Compound; Case; Theory; Remark; Fermi contact hyperfine parameter a of ¹¹⁵In [MHz]; Axial hyperfine parameter b for indium-115 (with A∥ = a + 2b) [MHz]
bixbyite indium(III) oxide; complex formed by Zr at the In position and F at an interstitial site (Zr(In)–Fᵢ), charge +1, spin 1/2, on the In site with 6 O at a mean 2.19 Å, about C1 symmetry, nucleus: In with 6 O at 2.11 to 2.22 Å, 4.67 Å from the atom with the most spin; PBEsol on HSE06 geometries; "a lower, rearranged state exists; the isotropic part lacks core polarization"; -25.4; 1.60